TASK predicts that Föppl-structure Li2O2 has a calculated difference between the minimum direct gap and the fundamental gap with the TASK functional of 0.00 eV.